{"compound": "rhombohedral gallium antimonide (GaSb)", "space_group": "R-3m, #166", "system": "(0001) facet, film thickness 14.2 Å", "method": "PET-MAD-S 1.6 (machine-learned potential)", "surface energy [J/m2]": 0.65}